formula; symmetry; case; functional; remark; result
PbAg2IrF8; No. 10; -; DFT-LDA; doubtful: it includes the strain energy of another functional's geometry; E_form -1.81 eV per atom
Tl2MnSnTe4; No. 121; -2% biaxial strain in the (001) plane; MACE-MPA-0 (machine-learned potential); -; "strain energy E_s 3.079 meV atom⁻¹; mean in-plane normal stress in the tension-positive convention -0.729 GPa"
GaBr2I; No. 12; -; rev-vdW-DF2; doubtful; harmonic mean of the directional hole effective masses 7.461 m₀
PtNiAg2Al6; Amm2; -; DFT (PBEsol); -; N(E) within ~0.2 eV of E_F 0.235 states/eV per atom